cubic ZrO₂ (Fm3̄m, #225) by GGA-PBEsol => lattice constant a 5.064 Å, density 6.302 g/cm³, mean distance to the nearest neighbour 2.193 Å; vs lab value: a = 5.07 Å (fluorite), density 5.89 g/cm³ (cubic, single crystal)